Task: estimate the LC-ωPBE-D3(BJ)/SMD//B3LYP-D4 result for silicon–oxygen bond rupture by HF together with a second HF in water for the Si(CH3)2(OH)–OSiH3 cluster representing a low-k organosilicate (1 mol dm⁻³ preassociated etchant, 3 further water molecules treated explicitly, direct adduct-free route, not the lowest-lying one located) (remark: this method missed its lab check).
Answer: ΔG‡ at 25 °C (maximum rise in G from the reactants or any prior minimum) 81.7 kJ mol⁻¹

Q: What does PBEsol on r2SCAN geometries give for O on N's site at the coherent twin boundary through the cations on (111) in HfN in Fm-3m (remark: not checked against measurements; the reference site may not be converged)?
A: The E_seg at the site nearest the fault plane, negative for binding is -0.107 eV.

Q: What does optB86b-vdW on r2SCAN geometries give for diffusion of interstitial beryllium in Zr in P63/mmc, hexagonal (remark: the same calculation in r2SCAN missed its lab check)?
A: The highest transition-state energy, with the substitutional dopant as the zero of energy is 1.30 eV.

Q: What does HISS give for a (V_N + 2H) defect near the interface of SiO2 on the polar surfaces of GaN (1.3 Å deep in GaN, interface 1, Ga-face (0001) GaN/SiO2) (remark: one site in one model; a metastable level in HSE06; the same calculation in HSE06 missed its lab check)?
A: The E(0/-1) − EV, with EV of GaN is 2.81 eV.

Task: estimate the r2SCAN+rVV10 result for an isolated Pt adatom on Cu(100) under 1.5% biaxial compressive strain (remark: not checked against measurements).
Answer: adatom migration barrier for hopping in the most favorable direction 0.964 eV and adatom–substrate atom exchange barrier 0.973 eV

Task: estimate the r2SCAN+rVV10//rev-vdW-DF2 result for the elementary step AlClI3* + * → AlI3* + Cl* on NiAl(100) with Al termination (remark: this method puts whole depositions too far uphill; an adsorbate has partly split).
Answer: reaction energy at infinite separation of the adsorbed species 0.08 eV

Q: What does harmonic transition-state theory on optB88-vdW//rev-vdW-DF2 give for the reaction HCHO* → HCO* + H* on Ru(0001) precovered with 2.0 CH2CHCHCH2 per nm² (1.02 nm² cell) (remark: the same calculation in rev-vdW-DF2 missed its lab check on clean surfaces' barriers; an adsorbed state may be short-lived)?
A: The common logarithm of the rate constant of the back reaction in s⁻¹ per site, at 300 °C and unit coverages is 7.5.

Task: estimate the HSE06 result for an O vacancy with 2 neighboring O replaced by 2 N, near the a-HfO2/a-In2O3 interface (1.0 Å into the a-HfO2 from interface 1) (remark: one site in one model; involves a charge at which two N have bonded as N2 or its anion).
Answer: spin-only total magnetic moment of the supercell, charge state +4 0.00 μ_B